DFT results

## Ca2Mg3Ag9 [C222, #21]
DFT-r2SCAN results
bulk modulus B_0: 67 GPa

## Nb2Ni7 [C2/m, #12], (13-1) slab, nonmagnetic calculation
DFT-r2SCAN results
vacuum work function: 4.41 eV